Calculated properties

We ran r²SCAN on triclinic GaMg<sub>2</sub>LaO<sub>5</sub> (space group P-1) and found that its density is 5.27 g/cm³, its energy above competing phases is 59 meV/atom and its cohesive energy is 5.62 eV/atom.
When SrAu4S3 (space group Pnma) is calculated with r²SCAN, the density is 8.68 g/cm³, the energy above competing phases is 37 meV/atom and the cohesive energy is 3.71 eV/atom.
We ran r2SCAN+U on monoclinic In<sub>2</sub>NiO<sub>5</sub> (space group C2/c) and found that its density is 6.95 g/cm³ and its energy above competing phases is 152 meV/atom.
When La2Cr2B3 (space group Cm) is calculated with r²SCAN, the density is 5.55 g/cm³, the energy above competing phases is 92 meV/atom, the cohesive energy is 5.03 eV/atom and the states at Fermi level is 0.53 per eV per atom.
We ran r2SCAN+U+rVV10 on monoclinic VBi<sub>2</sub>O<sub>4</sub> (space group P2/m) and found that its density is 7.23 g/cm³, its energy above competing phases is 65 meV/atom and its states at Fermi level is 0.08 per eV per atom.
We ran r2SCAN+rVV10 on monoclinic SnAg<sub>3</sub>LaO<sub>5</sub> (space group P2) and found that its density is 7.17 g/cm³, its energy above competing phases is 106 meV/atom, its cohesive energy is 4.70 eV/atom and its states at Fermi level is 0.03 per eV per atom.
We ran r2SCAN+rVV10 on monoclinic AuBO<sub>2</sub> (space group P2<sub>1</sub>/c) (spin polarization neglected) and found that its density is 7.64 g/cm³ and its cohesive energy is 5.45 eV/atom.
When rhombohedral Ir<sub>2</sub>LaBa<sub>4</sub>LiO<sub>12</sub> (space group R-3m) is calculated with r²SCAN, the density is 7.16 g/cm³, the energy above competing phases is -34 meV/atom and the cohesive energy is 5.40 eV/atom.
When tetragonal VLaS<sub>4</sub> (space group P4/nbm) is calculated with r2SCAN+rVV10, the density is 3.76 g/cm³, the energy above competing phases is 219 meV/atom and the cohesive energy is 4.98 eV/atom.
We ran r²SCAN on tetragonal HfSc<sub>2</sub>Si (space group P4<sub>2</sub>/n) and found that its density is 5.92 g/cm³, its energy above competing phases is 84 meV/atom, its cohesive energy is 5.25 eV/atom and its states at Fermi level is 0.85 per eV per atom.
When orthorhombic CrMo<sub>3</sub>C<sub>3</sub> (space group Pmn2<sub>1</sub>) is calculated with r²SCAN, the density is 8.34 g/cm³, the energy above competing phases is 89 meV/atom, the cohesive energy is 6.22 eV/atom and the states at Fermi level is 0.39 per eV per atom.
When hexagonal Al<sub>4</sub>LaSi<sub>3</sub> (space group P-6m2) is calculated with r²SCAN, the density is 3.57 g/cm³, the energy above competing phases is 193 meV/atom, the cohesive energy is 4.13 eV/atom and the states at Fermi level is 0.30 per eV per atom.